{"formula": "SrIrIn4", "sg": "No. 51", "case": "neutral indium vacancy, 2f position, fractional coordinates 0.25, 0.5, 0.06, In-rich chemical potential", "xc": "r²SCAN", "formation energy [eV]": 1.39}
{"formula": "Ba3V4O13", "sg": "No. 15", "case": "neutral vanadium vacancy, 8f site at (0.09, 0.19, -0.0), V-rich conditions", "xc": "r²SCAN", "formation energy [eV]": 11.15}
{"formula": "BeCdSn2P4", "sg": "I-4", "case": "neutral P vacancy, P-rich", "xc": "r²SCAN", "formation energy [eV]": 1.70}
{"formula": "niobium digermanide", "sg": "No. 180", "case": "neutral germanium vacancy, Ge-rich limit", "xc": "r²SCAN", "formation energy [eV]": 1.32}
{"formula": "Sc2SiS", "sg": "No. 63", "case": "neutral scandium vacancy, Sc-rich growth conditions, 4c site at fractional coordinates (0, 0.32, 0.25)", "xc": "r²SCAN", "formation energy [eV]": 1.85}
{"formula": "YPdGe", "sg": "No. 44", "case": "neutral germanium vacancy, 4d position, fractional coordinates 0, 0.09, 0.7, Ge-rich chemical potential", "xc": "r²SCAN", "formation energy [eV]": 2.58}
{"formula": "MgNi4O8", "sg": "No. 166", "case": "neutral magnesium vacancy, Mg-rich limit", "xc": "r²SCAN+U", "formation energy [eV]": 8.54}
{"formula": "PdP2O6", "sg": "No. 53", "case": "neutral palladium vacancy, Pd-rich limit", "xc": "r²SCAN", "formation energy [eV]": 4.20}